HSE06 ΔSCF on r2SCAN+rVV10 geometries gives a C atom (bonded to H and 2 C; one of 5 alike) of intact adsorbed aniline on amorphous HfO2 with a surface fluorine density of 6.7 nm⁻² (at a coverage of 0.84/nm²) (remark: not checked against measurements; one small patch, and a learned potential made the glass; the surface is metastable, as it has a lower form) a core-level C 1s binding-energy shift (relative to C bonded to H and 2 C in gaseous aniline, 1.39 and 1.39 Å from its heavy neighbours) of 0.68 eV. r2SCAN ΔSCF predicts that an In atom (with a share of the trapped electrons; neighbours O at 2.09, 2.14, 2.15 and 2.44 Å; nearest metal In at 2.86 Å; 2.17 Å from the defect) at an O vacancy (charge 0; the missing O was bonded to 2 In and 1 Ga; nearest metals In at 1.0 Å, In at 2.2 Å, Ga at 2.9 Å, Ga at 3.4 Å and Zn at 3.7 Å) in a-InGaZnO4 (cooling rate 270 K/ps) (remark: not checked against measurements; a learned potential made the glass; the structure isn't a minimum in HSE06) has an E_B(In 3d) − ⟨E_B(In 3d, defect-free film)⟩ of -0.53 eV. r2SCAN+rVV10 predicts that SiH4 adsorbed on bare β-Si3N4(10-10) (coverage 0.76 per nm², reacted: split into SiH3 (on N) and H (on Si), 1 Si-H bond opened) (remark: not checked against measurements; other products may be lower) has a ΔE_ads, reactive, from the gas phase (exothermic < 0) of -3.73 eV. transition-state theory on optB88-vdW//r2SCAN+rVV10 predicts that H2 adsorbed on methylated amorphous SiO2 (a model of SiOCH), with 2.8 Si-CH3 and 1.4 OH per nm², carrying the product of O-H* + Ru(dmbd)(CO)3 → O-Ru(CO)3(dmbd·H)* (cell footprint 1.45 nm²) (remark: not checked against measurements; one patch of a glass that a learned potential made; the slab may have a lower form) has an Arrhenius activation energy E_a,des for desorption of the intact molecule, T = 250 °C of 0.01 eV, a log10[k_des,mol (s⁻¹)] at 150 °C of 12.4, a log10[k_des,mol (s⁻¹)] at 250 °C of 12.5, a log10[k_des,mol (s⁻¹)] at 350 °C of 12.5 and a log10[k_des,mol (s⁻¹)] at 450 °C of 12.4. HSE06 on r2SCAN+rVV10 geometries gives wurtzite GaN co-doped with Mg (25% of cation sites) and Nb (12.5% of cation sites) (zero external stress, single Ga30Mg12Nb6N48 SQS cell, concerted ferroelectric switching via layered hexagonal geometry) (remark: not checked against measurements) a barrier height for polarization switching of 215.5 meV per formula unit. r2SCAN on r2SCAN+rVV10 geometries predicts that a Pca2_1 ZrO2 (100) slab in vacuum (6 cation layers) (polar axis ∥ c, 2 O_ads (peroxide)/26 Å² on each face) (remark: not checked against measurements) has a surface energy per unit area (mean of both faces, relative to the crystal and free O2 at 0 K) of 2.01 J m⁻², an E − E_ref (ref.: bulk monoclinic P21/c with isolated O2 at 0 K) of 588.7 meV per cation, a bulk energy of the parent phase with respect to monoclinic P21/c bulk of 50.0 meV per cation, an adsorption energy per O atom as peroxide, relative to the bare film and O2 (negative if favorable) of 0.407 eV and an abs. face-to-face vacuum-level offset of 0.00 eV. r2SCAN+rVV10 gives the reaction Ti(NMe2)4 → Ti(NMe2)3* + NMe2* (Ti(NMe2)4 = tetrakis(dimethylamido)titanium) at a full inhibitor layer of acetic acid (bound by AcOH → C2H3O2* + ½ H2; 7.6 per nm²), less one molecule per cell, on pristine Ru(0001) (cell footprint 1.57 nm²) (remark: not checked against measurements; a surface atom is drawn up, over an unknown barrier; from a constrained structure, not a true saddle) an E_TS − E(separated reactants) of 5.63 eV, an activation barrier from the adsorbed state of 6.21 eV and a transition-state energy difference between the inhibited and uninhibited surfaces (inhibited − uninhibited, each at its best site) of 8.62 eV. RPBE predicts that titanium nitride (TiN) [Fm-3m, cubic] (compressive loading in the [110] direction, uniaxial stress state) (remark: not checked against measurements; in r2SCAN an instability sets in before the peak) has an ideal compressive strength σ_c (first local maximum in true stress) of 129.1 GPa and an engineering compressive strain at the ideal compressive strength of 25.2 %. r2SCAN+rVV10//PBE0-D3(BJ) predicts that the gas-phase reaction Ru(CH2CHCH2)2(cod) → Ru(cyclo[CH2CH2CHCHCH2CHCHCH])(CH2CHCH2) + CH3CHCH2 (cod: 1,5-cyclooctadiene) (remark: the same calculation in ωB97M-V missed its lab check on main-group barriers) has a single-step activation enthalpy at 298 K of 241.1 kJ/mol. HSE gives V_O in a-Ga-Zn-O (Ga:Zn = 1:5) (structure 7, 150 atoms per cell, E_F = E_C, μ = ½E(O2)) (remark: a learned potential made the glass; not checked against measurements) an E_form (q = 0, most stable site) of 2.69 eV. LAK on r2SCAN geometries predicts that a Zn atom (bonded to 4 O at 1.89 to 2.06 Å) in amorphous InGaZnO_x (In/Ga/Zn molar ratio 10/1/1) (quenched structure 3, no defects) (remark: such values missed their lab check; a learned potential made the glass) has a ⁶⁷Zn C_Q of 22.4 MHz. CCSD(T)//ωB97X-D3(BJ) gives the gas-phase dissociation TiH2Cl → TiHCl + H (remark: not checked against measurements) a bond cleavage energy at 0 K of 2.62 eV. rev-vdW-DF2 predicts that the dissociation of adsorbed H2O into adsorbed OH and H on the Co/Si-terminated CoSi2(110) surface (remark: this method missed its lab check) has an activation energy from the adsorbed reactant of 0.57 eV and an E_TS − E(gas-phase reactant) of 0.06 eV. PBEsol ΔSCF on r2SCAN+rVV10 geometries predicts that an O atom (in CHO2; bonded to H and C) of reacted HCOOH (split into CHO2 (on Al and Ru) and H (on Ru)) on clean RuAl(110) surface (at a coverage of 1.00/nm²) (remark: not checked against measurements; other products may be lower) has an oxygen 1s binding energy plus the work function of the adsorbate-free surface, relative to the 1s binding energy of oxygen bonded to hydrogen and carbon in HCOOH vapor of -3.17 eV. HSE gives a Ge-vacancy complex in Si (charge -1, spin 3/2, about C3v symmetry, nucleus: Si with 3 Si at 2.35 to 2.37 Å and 1 Ge at 2.44 Å, 4.37 Å from the atom with the most spin, mean of 3 alike) (remark: the ground state is unsure; the isotropic part lacks core polarization) an isotropic ²⁹Si hyperfine parameter A_iso of -12.7 MHz and a ²⁹Si dipolar hyperfine coupling T (A∥ = a_iso + 2T) of -2.36 MHz. HSE06 band edges on the r2SCAN+rVV10 line-up predicts that a ferroelectric Pca2_1 ZrO2(001) film sandwiched between Re(0001) electrodes under short-circuit conditions (film thickness: 8 cation planes, electrodes: hcp Re strained to the film, interfaces: abrupt, single domain, P reference: cubic fluorite) (remark: this method missed its lab check; the electrode is strained by up to 6.0%) has an n-type Schottky barrier with polarisation pointing away from the interface of 1.92 eV, a Φ_n (P pointing toward the interface) of 2.51 eV, a p-type Schottky barrier with polarisation pointing away from the interface of 3.66 eV and a hole barrier Φ_h at the interface with positive bound polarization charge of 3.06 eV. r2SCAN+rVV10 predicts that the ligand transfer O* + Hacac → O-H* + acac*, which hands acac to a top Mo atom (originally bonded to 6 O) on adsorbate-free α-MoO3(010) (simulation cell with a 1.29 nm² cross-section parallel to the surface) (remark: the slab may be too thin) has an interatomic O-Mo distance in the activated complex (bond made by the reaction) of 2.02 Å, an interatomic H-O distance in the activated complex (bond made by the reaction) of 1.06 Å, an interatomic H-O distance in the activated complex (bond cleaved by the reaction) of 1.45 Å and a lower bound on the magnitude of the transition-state imaginary frequency of 207 cm^-1. ωB97M-V//PBE0-D3(BJ) predicts that the gas-phase reaction [Sr(NEt2)2]2 → 2 Sr(NEt2)2 (remark: not checked against measurements) has a dissociation enthalpy ΔH at 298 K of 240.3 kJ/mol, a reaction free energy at 298 K and 1 bar of 164 kJ/mol, a reaction free energy at 500 K and 1 bar of 113 kJ/mol and a reaction free energy at 700 K and 1 bar of 64 kJ/mol. ωB97X-D3(BJ) gives gaseous GeH2(PH3) (name: dihydrido(phosphine)germanium) a Ge(center)–H(ligand) distance of 1.588 Å, an internuclear separation R(Ge–P) of 2.403 Å, an angle between two Ge–H bonds of 93 degrees and a θ(H–Ge–P) of 84 degrees. r2SCAN + Boltzmann transport with electron-phonon scattering gives Zr2Ag intermetallic [I4/mmm, tetragonal] (remark: this method missed its lab check) a ρ_ph along the a axis at 295 K of 27.9 uOhm cm, a ρ_ph along the c axis at 295 K of 21.5 uOhm cm, a resistivity due to phonon scattering at T = 295 K (1/σ_avg, with σ averaged over directions) of 25.4 uOhm cm and a λ_mfp at 295 K, from ρλ/ρ_e-ph of 6.65 nm. RPBE//r2SCAN+rVV10 predicts that the initially bare amorphous Al2O3 surface at an adsorbed HCl coverage of 2.7 nm⁻² (simulation cell with a 1.11 nm² cross-section parallel to the surface) (remark: a rebuilt layer, which a real surface needn't reach; one patch of a glass that a learned potential made) has a ΔV_vac relative to the unmodified surface, referenced to the bulk-like potential in the slab interior of 0.09 eV. rev-vdW-DF2 predicts that arsenic incorporated at one Si lattice site 0.4 Å beneath the NbSi2(10-12) surface (Si-terminated) (remark: this method missed its lab check on pure metals) has an energy change on replacing one silicon atom with arsenic drawn from gaseous AsH3 less 3/2 H2, the removed atom going to solid silicon of -1.65 eV and a seg. energy (ref. like site at depth 4.1 Å, negative favors this site) of -1.08 eV. scalar-relativistic ωB97M-V predicts that a pair of neutral La and Ta atoms in vacuum (collision: head-on, energy: CM frame, electronic state: lowest found) (remark: not checked against measurements; lacks spin-orbit coupling, which matters here) has a closest-approach distance at 1 eV of 1.935 Å, a closest-approach distance at 3 eV of 1.861 Å, a closest-approach distance at 10 eV of 1.708 Å, a closest-approach distance at 30 eV of 1.511 Å, a closest-approach distance at 100 eV of 1.250 Å and a closest-approach distance at 300 eV of 1.003 Å. r2SCAN+rVV10 gives initially unpassivated molybdenum (110) surface with nitrogen adsorbed to an areal density of 1.2 atoms/nm² (simulation cell with a 0.84 nm² cross-section parallel to the surface) (remark: from a provisional projection) a mean N-Mo ICOHP for added N bonded to 2 Mo of -6.34 eV and a mean N-Mo bond order (ICOBI) for added N bonded to 2 Mo of 0.98.